| Crystal | Case | Functional | Remark | Result |
|---|---|---|---|---|
| magnesium- and silicon-codoped wurtzite AlN, with 8.33% and 8.33% of cation sites occupied, respectively | (0001) film, -2% biaxial strain, one Al40Mg4Si4N48 SQS, single-domain | r2SCAN | not checked against measurements | e33 1.09 C m⁻²; e31 -0.69 C m⁻²; e15 -0.45 C m⁻²; e31,f -0.97 C m⁻² |
| Be,O-codoped wurtzite GaN with 2.08% of the cation sites occupied by Be and 2.08% of the anion sites by O | zero stress, single Ga47BeN47O SQS, monodomain state | r2SCAN+rVV10 | not checked against measurements | e33 0.82 C m⁻²; e31 -0.38 C m⁻²; e15 -0.27 C m⁻²; e31,f -0.58 C m⁻² |
| beryllium-doped Hf0.5Zr0.5O2 in the polar Pca2_1 phase, Be on 3.12% of cation sites with compensating V_O on 1.56% of O sites | film orientation (111), biaxial strain 0%, alloy model: one Zr16Hf15BeO63 SQS, domain state: single, tensor axes: 1 = long axis, 3 = P direction from the fluorite reference | LDA | not checked against measurements | e33 -1.55 C m⁻²; e31 -1.05 C m⁻²; e32 -1.48 C m⁻²; e15 -0.14 C m⁻²; e24 0.74 C m⁻² |
| calcium- and titanium-codoped wurtzite AlN, with 8.33% and 8.33% of cation sites occupied, respectively | (0001) film, +1% biaxial strain, one Al40Ca4Ti4N48 SQS, single-domain | LDA | not checked against measurements | e33 2.13 C m⁻²; e31 -0.58 C m⁻²; e15 -0.29 C m⁻²; e31,f -1.59 C m⁻² |